DFT results

LaAlSeS in Pm, #6 / PET-OMat-S (machine-learned potential) / bulk modulus 51 GPa
Ba₂LaPt₃Sn₃ in R32, #155 / LAK / density of states within about 0.4 eV of the Fermi level 0.667 states/eV per atom
LaIr₂B₂N in I4/mmm, #139, uniaxial [001] strain of +1.6%, laterally clamped / HSE06 / calculated band gap 0.00 eV
K2MoOF5 in I4mm / HSE06 / magnetic moment 0.11 μB per atom
BaSbO₃ in C2/m, #12 / r2SCAN / density 6.683 g/cm³ / mean distance to the nearest neighbour 2.194 Å / lattice constant a 10.38 Å / lattice constant b 5.992 Å / lattice constant c 6.014 Å / β of the conventional cell 125.3 °
Ca₃Te₂Se in Immm, #71 / HSE06 (remark: doubtful) / electron effective mass 0.36 electron masses
ZnGaAsS in R3m, #160, (0001)-plane biaxial strain: +1.5% / WC / calculated smallest direct gap 0.796 eV
K₂Li₄LaAcAs₄ in C2/m, #12 / LDA (VWN) (remark: doubtful) / electron effective mass 0.76 electron masses
Ag2CdSiS4 in Pmn21, +1.6% biaxial strain in the (010) plane / PBEsol (remark: without LO-TO splitting) / highest zone-center phonon 507 cm⁻¹
BaCdMgTe₃ in Cmcm, #63 / HSE06 / calculated band gap 1.64 eV
BiSb₃S₆ in Cm, #8, at 1.5 GPa / LDA / volume 23.2 Å³ per atom
Cr₃VCN in Imm2, #44 / r2SCAN / density of states within about 0.2 eV of the Fermi level 0.757 states/eV per atom
Li₂SiSeS₂ in Cc, #9 / PBEsol (remark: doubtful) / hole mass (harmonic mean over directions) 0.671 m_e
YAgTe₂ in P-3m1, #164 / r2SCAN+D3(BJ)-ATM / lowest optical phonon at the zone centre (negative if imaginary) 50.84 cm⁻¹ / mean electronic relative permittivity 11.24 / long-wavelength refractive index (mean over directions) 3.353
PdCu₂ in C2/m, #12, at 8 GPa / r2SCAN+D3(BJ) / density of states within about 0.2 eV of the Fermi level 0.299 states/eV per atom
MgTl2O2 in R-3m / OFR2 (remark: doubtful: it includes the strain energy of another functional's geometry) / formation energy -1.40 eV per atom